Simulation summary

According to r²SCAN, MgIr2ZnGa2 in P-3m1 has a heat of formation of -0.4 eV/atom.
According to HSE06, orthorhombic ScLuN2 in Cmmm, No. 65 has a heat of formation of -2.0 eV/atom.
At the WC level, cubic CuCoRhTa in F-43m, No. 216 shows a heat of formation of -0.3 eV/atom.
According to HSE06, hexagonal Sc2GeTe in P6_3/mmc, No. 194 (remark: doubtful: it includes the strain energy of another functional's geometry) has a heat of formation of -1.2 eV/atom.
According to HSE06, tetragonal Ir2TaMg in I4/mmm, No. 139 (remark: doubtful: it includes the strain energy of another functional's geometry) has a heat of formation of -0.8 eV/atom.
At the r²SCAN level, cubic AlPdZrMg in F-43m, No. 216 shows a heat of formation of -0.5 eV/atom.
At the HSE06 level, YZrO2 in P4/mmm (remark: doubtful: it includes the strain energy of another functional's geometry) shows a heat of formation of -2.5 eV/atom.
According to r²SCAN, monoclinic Hf4Si3Ge in Pm, No. 6 has a heat of formation of -0.8 eV/atom.